DFT results

compound; system; method; remark; result
Si(100)-(2×1) surface with one NH2 and one H per dimer and all NH2 groups aligned on one side of the row; reaction Si-H* + RuCp2 → Si-Ru(C5H5)* + CpH (RuCp2 = bis(cyclopentadienyl)ruthenium), A = 1.18 nm² per cell; optB88-vdW//r2SCAN+rVV10; r2SCAN+rVV10 missed its lab check on barriers; "activation energy Ea referenced to the adsorbed state 2.11 eV; energy of the transition state with respect to the separated reactants 1.33 eV"
bare TiN(100); "reaction 2 PC6H6O3* → PC6H6O2* + PC6H5O3* + HO* at a full inhibitor layer of phenylphosphonic acid (bound by PhPO3H2 → PC6H6O3* + ½ H2; 4.5 per nm²), 1.78 nm² cell"; r2SCAN+rVV10; "this method missed its lab check on layers' densities and losses; a higher saddle may lie on the way; other bonds change too"; activation energy Ea 2.06 eV
methylated amorphous SiO2 (a model of SiOCH), with 2.8 Si-CH3 and 1.4 OH per nm², carrying the product of O-H* + Mo(PhEt)2 → O-Mo(PhEt)(PhEt·H)*; reaction Mo(PhEt)(PhEt·H)* + H2 → MoH(PhEt)(PhEt·H)* + H* (with that H on an atom that held the fragment), A = 1.45 nm² per cell; optB88-vdW//r2SCAN+rVV10; "not checked against measurements; a lower path may exist; one patch of a glass that a learned potential made; the precursor's own reaction is doubtful; the slab may have a lower form"; "activation energy Ea referenced to the adsorbed state 1.17 eV; energy of the transition state with respect to the separated reactants 1.07 eV"
bare Co(0001); "reaction Mo(NtBu)2(NMe2)2 → C12H29MoN4* + H* (by C-H scission; Mo(NtBu)2(NMe2)2 = bis(tert-butylimido)bis(dimethylamido)molybdenum), 1.47 nm² cell"; optB88-vdW//r2SCAN+rVV10; r2SCAN+rVV10 missed its lab check on barriers; "activation energy Ea referenced to the adsorbed state 0.65 eV; energy of the transition state with respect to the separated reactants -1.69 eV"
a-Si3N4 with an areal density of 4.3 per nm² for NH2 and 4.3 per nm² for NH; "reaction N-H* + MoCl5 → N-MoCl4* + HCl at a full inhibitor layer of butyltrihydroxysilane (bound by Si(nBu)(OH)3 + NH2* → SiC4H11O3* + NH3; 3.4 per nm²), A = 1.16 nm² per cell"; HSE06-D3(BJ)//r2SCAN+rVV10; "not checked against measurements; a higher saddle may lie on the way; from a constrained structure, not a true saddle; its edge-sharing tetrahedra may be unusually reactive; its electronic state is in doubt; one patch of a glass that a learned potential made; the slab has a lower form"; activation energy Ea referenced to the adsorbed state 2.77 eV
bare ruthenium(0001); "reaction C8H17S* → C8H17* + S* at a full inhibitor layer of 1-octanethiol (bound by OctSH → C8H17S* + ½ H2; 5.7 per nm²), A = 1.57 nm² per cell"; r2SCAN+rVV10; this method missed its lab check on layers' densities and losses; activation energy Ea 0.79 eV
a-HfO2 surface covered with fluorine at 6.7 atoms/nm²; reaction F* + Hf(MeCp)2Me(OMe) → OMe* + Hf(MeCp)2MeF (Hf(MeCp)2Me(OMe) = methoxo(methyl)bis(methylcyclopentadienyl)hafnium), A = 1.19 nm² per cell; r2SCAN+rVV10; "this method missed its lab check on barriers; one patch of a glass that a learned potential made; the saddle may be that of another motion; the slab has a lower form"; "activation energy Ea referenced to the adsorbed state 0.91 eV; energy of the transition state with respect to the separated reactants -1.09 eV"
bare tungsten(110); "reaction C3H7O* → C3H6O + H* at a full inhibitor layer of isopropanol (bound by iPrOH → C3H7O* + ½ H2; 4.0 per nm²), A = 1.48 nm² per cell"; r2SCAN+rVV10; this method missed its lab check on layers' densities and losses; "activation energy Ea 0.88 eV; reaction energy ΔE, products in the adsorbed state 0.16 eV; ΔEr (gaseous product desorbed) 1.70 eV; by-product desorption energy 1.53 eV"
amorphous MoO3 with 4.1 OH per nm² (a model of molybdenum's native oxide), carrying the product of MoOCl4 → MoOCl3* + Cl*; reaction MoOCl3* + H2 → MoHOCl2* + HCl, A = 1.46 nm² per cell; HSE06-D3(BJ)//r2SCAN+rVV10; "not checked against measurements; a higher saddle may lie on the way; a lower path may exist; one patch of a glass that a learned potential made; the precursor's own reaction is doubtful"; "activation energy Ea referenced to the adsorbed state 1.34 eV; energy of the transition state with respect to the separated reactants 1.30 eV"